{"formula": "amorphous In-Zn-O with In:Zn = 1:3", "case": "nearest metal to an H on metal at an O vacancy holding one H (charge -1; with two electrons trapped on metals)", "xc": "LAK ΔSCF on r2SCAN geometries", "remark": "not checked against measurements; a learned potential made the glass; most sites may ionize in a larger cell; some sites include a lasting rearrangement of the glass; most sites are probably less stable than at charge +1", "1σ spread of the Zn 2p core-level binding-energy shift over 8 sites where that atom is Zn [eV]": 0.29}
{"formula": "reduced-density amorphous InGaZnO4 (ρ = 5.53 g cm⁻³)", "case": "metal atom (of those within 4 Å) whose 1s level changes most at interstitial H (charge +1)", "xc": "HSE06 ΔSCF on r2SCAN geometries", "remark": "not checked against measurements; a learned potential made the glass; some sites aren't minima in HSE06; some sites include a lasting rearrangement of the glass", "1σ spread of the Zn 2p core-level binding-energy shift over 11 sites where that atom is Zn [eV]": 0.26}